DFT results

formula	symmetry	case	theory	remark	result	experimental value
BaFe₂PAs	I4mm, #107	Cs(Ba) center, 1 out of 5	SCAN	-	DOS near EF (about ±0.4 eV) 0.705 states/eV per atom	-
alpha-SnS	Pnma	(110) surface, 5.7 Å film	LDA	-	electron affinity (EA) 4.61 eV	SnS (Pnma): electron affinity = 3.65 eV (single crystal, 300 K, XPS and IPES)
WSiC2	P3m1	(11-20) surface, 9.3 Å film	LDA	-	vacuum work function 4.75 eV	-
InGa2Al3N6	Pm	neutral Ga interstitial, 24-atom cell, from the pure elements	r2SCAN+D3(BJ)-ATM	-	defect formation enthalpy ΔHf 8.34 eV	-
rock-salt LiF(001)	-	5.9 Å thick	PBE+D3(BJ)	-	calculated minimum direct band gap 7.256 eV	bulk LiF (Fm-3m): band gap = 13.6 eV (direct)
ThBiSe	P4/nmm, #129	Lu(Th) center, 1 out of 8	r²SCAN	-	cell parameter a 4.364 Å; lattice parameter c 8.842 Å; average distance from the dopant site to its 9 nearest neighbors 3.205 Å; relative change in volume per atom -0.897 %	-
cubic BaMoO₃	-	neutral V(Ba) center, 40-atom supercell, referenced to the pure elements	r²SCAN	doubtful: the cell's symmetry or starting geometry may have kept it from a lower structure	defect formation enthalpy ΔHf 4.04 eV	-
rock-salt ScP	Fm-3m	(110) surface, 11.3 Å film	GGA-PBE	-	surface energy 1.53 J/m2	-
W₂MoS₈O	Cmmm, #65	-	GGA-PBE	-	ΔHf -0.13 eV per atom	-
CrPCl	P3m1, #156	sheet, 1L nanosheet	LDA	-	max. atomic spin moment ms 2.308 μB	-
PdIrGe	Pm	-	GGA-PBEsol	-	theoretical density 13.87 g/cm3; mean nearest-neighbor separation 2.460 Å; cell parameter a 6.378 Å; cell parameter along the b axis 3.743 Å; lattice parameter c 6.380 Å; lattice parameter β (conventional cell) 118.9 deg	-
Bi5SbTe2Se7	-	sheet	r²SCAN	-	electron affinity (EA) 4.89 eV	-